Task: estimate the r²SCAN+rVV10//rev-vdW-DF2 result for atomic H adsorbed on Rh(111) precovered with 2.5 (EtCp) per nm² (1.57 nm² cell) (remark: the same calculation in rev-vdW-DF2 missed its lab check on clean surfaces; the slab's lower magnetic state isn't used).
Answer: formation energy (against H2(g)) -0.53 eV

Q: What does optB88-vdW//rev-vdW-DF2 give for Al(CH3) adsorbate on the aluminum-terminated (001) face of θ-CuAl2 (remark: the same calculation in rev-vdW-DF2 missed its lab check)?
A: The formation energy (against Al(s), CH4(g) and H2(g)) is 0.35 eV.

Task: estimate the RPBE//rev-vdW-DF2 result for SiCl2SiCl3 adsorbate on IrSi(011) with Si termination, indexed with axes b < a < c (remark: the same calculation in rev-vdW-DF2 missed its lab check; some starts fell apart, so it may be short-lived).
Answer: formation energy (against HCl(g), SiH4(g) and H2(g)) -3.72 eV

Task: estimate the r²SCAN+rVV10//rev-vdW-DF2 result for MoO(OH) adsorbed on Mo(321) (remark: the same calculation in rev-vdW-DF2 missed its lab check).
Answer: formation energy (against Mo(s), H2O(g) and H2(g)) -3.00 eV

Task: estimate the RPBE//rev-vdW-DF2 result for the Mo(NH3)F4 adsorbate on the mixed molybdenum/nitrogen termination of beta-Mo2N(001) (remark: the same calculation in rev-vdW-DF2 missed its lab check).
Answer: formation energy (against Mo(s), HF(g), NH3(g) and H2(g)) -4.50 eV

Q: What does HISS give for a +2 charged peroxide defect (self-trapped holes) in amorphous indium gallium zinc oxide (In:Ga:Zn = 3:2:1) (on atoms within a few Å of an O site at the top of the valence band, originally bonded to Ga at 2.01 Å, In at 2.12 Å, In at 2.12 Å, Zn at 2.15 Å, Fermi level at the conduction band minimum, against the perfect film) (remark: a learned potential made the glass; not checked against measurements, and a related check on crystals missed; one site in one model)?
A: The formation energy (charge +2) is 4.34 eV.

Q: What does r²SCAN give for self-trapped holes (a peroxide at charge +2) in amorphous In-Ga oxide (In:Ga = 2:1) (on atoms within a few Å of an O site at the top of the valence band, originally bonded to Ga at 1.94 Å, In at 2.14 Å, In at 2.14 Å, Fermi level at the conduction band minimum, against the perfect film) (remark: a learned potential made the glass; not checked against measurements, and a related check on crystals missed; one site in one model)?
A: The formation energy (charge +2) is 2.17 eV.

Q: What does HSE06 (relaxed in HSE06) give for an O vacancy in amorphous InGaZnO4 (mean over sites, Fermi level at the conduction band minimum, against ½O2) (remark: a learned potential made the glass; not checked against measurements; some of its traps are shallow in r2SCAN, and may ionise in a larger cell)?
A: The formation energy (charge 0) is 3.50 eV.

Task: estimate the HISS result for interstitial O in a non-crystalline In-Ga-Zn mixed oxide (In:Ga:Zn = 2:1:1 by moles of metal) (peroxide configuration when the defect charge is 0, one O coordinated by Ga (2.05 Å) and two In (2.49, 2.60 Å), the other by two In (2.15, 2.21 Å), Fermi energy at the conduction band edge, relative to ½O2) (remark: a learned potential made the glass; not checked against measurements, and a related check on crystals missed; one site in one model).
Answer: formation energy (charge -2) -1.53 eV

Task: estimate the rev-vdW-DF2 result for CH2CNHCH(ads) on Ru(0001) (remark: this method missed its lab check).
Answer: formation energy (against CH4(g), NH3(g) and H2(g)) 2.72 eV

Task: estimate the r²SCAN+rVV10//rev-vdW-DF2 result for CHCNCH* on Al/Co-terminated CoAl(110) (remark: the same calculation in rev-vdW-DF2 missed its lab check; the slab's lower magnetic state isn't used).
Answer: formation energy (against CH4(g), NH3(g) and H2(g)) 4.37 eV

Task: estimate the HSE result for substitutional N on the O site in amorphous In-Ga-O (In:Ga = 3:1) (O site originally coordinated by Ga (2.01 Å) and three In (2.07, 2.08, 2.28 Å), EF at the CBM, referenced to ½N2 and ½O2) (remark: a learned potential made the glass; not checked against measurements, and a related check on crystals missed; one site in one model).
Answer: formation energy (charge +1) 5.17 eV and formation energy (charge -1) 3.96 eV